Relaxed structures from a DFT study of the aqueous cleavage of the Ge-Si bond of Ge(OH)2-Si on an edge of a ten-atom cage cut from silicon and capped with H, as on a (100) face, with Si elsewhere (a cluster model of SiGe) by water; 3 further explicit waters

They can include metastable forms and fragments. Learned potentials proposed many of the starting structures.

The reactants' complex (1 Ge, 24 H, 6 O and 9 Si atoms, singlet), relaxed in B3LYP-D4 in a continuum of water:
40
pbc="F F F"
O 2.084 -0.349 1.299
Ge 0.329 -0.129 0.843
O -0.616 -0.216 2.404
Si -0.471 -1.935 -0.521
Si 0.836 -1.896 -2.468
Si 0.657 0.2 -3.516
Si -1.597 0.611 -4.029
Si -2.871 0.652 -2.057
Si -2.714 -1.445 -1.007
Si -2.089 2.376 -0.664
Si 0.18 2.041 -0.172
Si 1.451 1.932 -2.141
O 2.305 -2.882 2.303
O 0.173 1.938 3.894
O -0.091 -2.601 3.595
O 2.765 1.578 3.088
H 2.243 -1.265 1.646
H -0.397 0.556 2.988
H -0.336 -3.222 0.214
H 0.368 -2.953 -3.407
H 2.255 -2.179 -2.119
H 1.458 0.178 -4.774
H -2.11 -0.457 -4.933
H -1.722 1.915 -4.738
H -4.3 0.916 -2.393
H -3.507 -1.454 0.252
H -3.269 -2.488 -1.913
H -2.873 2.411 0.601
H -2.264 3.682 -1.356
H 0.702 3.074 0.765
H 1.348 3.223 -2.876
H 2.882 1.706 -1.798
H 1.429 -2.89 2.766
H 2.214 -3.523 1.582
H -0.178 2.747 3.494
H 1.127 1.91 3.624
H -0.787 -3.218 3.322
H -0.351 -1.728 3.202
H 2.595 0.867 2.417
H 3.144 2.315 2.585

The products' complex (1 Ge, 24 H, 6 O and 9 Si atoms, singlet), relaxed in B3LYP-D4 in a continuum of water:
40
pbc="F F F"
O 0.146 2.126 -0.032
Ge 0.39 1.177 -1.519
O 2.047 0.42 -1.505
Si -1.467 -0.282 -1.927
Si -0.819 -2.546 -1.928
Si -0.988 -3.662 0.133
Si -2.966 -3.065 1.243
Si -2.95 -0.758 1.671
Si -3.147 0.324 -0.401
Si -1.086 -0.172 2.979
Si 0.973 -1.03 2.242
Si 0.819 -3.275 1.58
O 2.06 4.724 -2.127
O 2.26 3.766 0.472
O 0.631 2.47 -2.772
O 3.991 1.646 0.026
H 1.471 -0.24 1.091
H 2.032 -0.493 -1.174
H -1.879 0.094 -3.308
H 0.564 -2.641 -2.469
H -1.735 -3.224 -2.888
H -1.019 -5.12 -0.186
H -4.152 -3.408 0.409
H -3.061 -3.828 2.519
H -4.169 -0.399 2.455
H -3.155 1.804 -0.259
H -4.448 -0.091 -0.996
H -1.344 -0.732 4.336
H -1.003 1.309 3.114
H 1.967 -0.901 3.345
H 2.093 -3.697 0.933
H 0.615 -4.128 2.785
H 1.471 5.488 -2.226
H 2.25 4.214 -0.407
H 0.908 2.729 0.185
H 2.96 3.077 0.388
H 1.523 3.947 -2.416
H 0.796 2.112 -3.659
H 4.105 1.094 0.814
H 3.316 1.173 -0.518

An intermediate (1 Ge, 24 H, 6 O and 9 Si atoms, singlet), relaxed in B3LYP-D4 in a continuum of water:
40
pbc="F F F"
O -1.617 -1.351 0.855
Ge -0.195 -1.894 -0.117
O -0.71 -1.445 -1.803
Si 1.997 -1.146 0.515
Si 2.885 0.001 -1.334
Si 2.332 2.275 -1.29
Si 3.281 3.063 0.707
Si 1.943 2.338 2.49
Si 1.911 -0.013 2.582
Si -0.227 3.164 2.14
Si -1.214 1.856 0.456
Si 0.013 2.671 -1.385
O -3.288 -0.966 -2.44
O -2.981 -4.516 -0.636
O -3.815 -2.132 -0.223
O -0.476 -3.682 0.03
H -1.587 -0.34 0.865
H -0.022 -1.572 -2.476
H 2.716 -2.439 0.702
H 4.364 -0.17 -1.27
H 2.402 -0.689 -2.563
H 3.036 2.902 -2.45
H 3.32 4.553 0.714
H 4.688 2.583 0.833
H 2.549 2.787 3.78
H 3.119 -0.494 3.313
H 0.721 -0.508 3.325
H -0.081 4.644 1.945
H -0.947 3.023 3.445
H -2.471 2.675 0.206
H -0.083 4.145 -1.654
H -0.43 2.036 -2.668
H -3.463 -0.012 -2.418
H -2.309 -1.06 -2.309
H -2.037 -4.334 -0.393
H -3.295 -5.174 0.003
H -3.73 -1.655 -1.131
H -2.995 -1.79 0.293
H 0.289 -4.211 -0.247
H -3.592 -3.123 -0.395

An intermediate (1 Ge, 24 H, 6 O and 9 Si atoms, singlet), relaxed in B3LYP-D4 in a continuum of water:
40
pbc="F F F"
O -3.101 -0.763 -0.168
Ge -1.234 -0.374 -0.245
O -1.766 1.491 -0.761
Si 0.291 0.623 1.342
Si 1.996 -0.926 1.777
Si 2.985 -1.608 -0.244
Si 3.925 0.289 -1.263
Si 2.249 1.874 -1.713
Si 1.281 2.494 0.336
Si 0.743 0.909 -3.236
Si -0.203 -1.026 -2.309
Si 1.479 -2.567 -1.771
O -2.034 -1.643 3.164
O -3.005 2.359 1.42
O -1.055 -2.081 0.75
O -3.729 -0.013 2.136
H -3.581 -0.161 -0.76
H -2.32 1.537 -1.555
H -0.379 1.016 2.614
H 1.5 -2.099 2.545
H 3.072 -0.289 2.593
H 4.073 -2.59 0.044
H 4.605 -0.102 -2.53
H 4.955 0.886 -0.365
H 2.877 3.072 -2.348
H 2.388 3.008 1.197
H 0.316 3.611 0.155
H 1.501 0.571 -4.475
H -0.32 1.878 -3.618
H -1.2 -1.63 -3.241
H 2.245 -2.944 -2.994
H 0.885 -3.815 -1.217
H -3.048 -0.549 2.685
H -1.319 -1.329 3.738
H -2.363 2.87 1.936
H -2.534 2.107 0.563
H -1.604 -1.871 2.278
H -1.585 -2.784 0.345
H -3.572 -0.385 1.16
H -3.412 0.954 2.034

A reactant or product on its own (1 Ge, 18 H, 3 O and 9 Si atoms, singlet), relaxed in B3LYP-D4 in a continuum of water:
31
pbc="F F F"
O -0.21 -1.792 -4.859
Ge -0.011 -0.766 -3.39
O -1.274 0.446 -3.823
O 1.597 0.058 -3.475
Si -0.181 -1.863 -1.263
Si -2.12 -1.049 -0.219
Si -1.862 1.16 0.567
Si -1.88 1.07 2.912
Si -0.075 -0.255 3.618
Si 1.932 0.755 2.937
Si 1.967 0.813 0.591
Si 0.159 2.116 -0.148
Si 1.829 -1.427 -0.134
H 0.292 -2.621 -4.799
H -1.336 1.162 -3.171
H 1.711 0.568 -4.294
H -0.32 -3.306 -1.6
H -2.435 -1.95 0.923
H -3.24 -1.125 -1.195
H -3.005 1.977 0.069
H -1.742 2.438 3.484
H -3.171 0.496 3.383
H -0.103 -0.46 5.093
H -0.183 -1.587 2.962
H 2.006 2.132 3.499
H 3.104 -0.016 3.438
H 3.245 1.401 0.1
H 0.166 2.225 -1.633
H 0.282 3.489 0.417
H 2.96 -1.758 -1.039
H 1.901 -2.33 1.047
